Calculated properties

crystal	symmetry	theory	minimum optical phonon frequency ω_min at the Γ point (imaginary modes negative) [1/cm]
TaRhAl2	P4/mmm	r²SCAN	110.8